DFT results

optB88-vdW//rev-vdW-DF2 predicts that MoCp(CO)(NO) adsorbed on Mo(111) (remark: the same calculation in rev-vdW-DF2 missed its lab check) has an E<sub>form</sub> (ref. Mo(s), CH<sub>4</sub>(g), H<sub>2</sub>O(g), NH<sub>3</sub>(g), H<sub>2</sub>(g)) of 5.13 eV.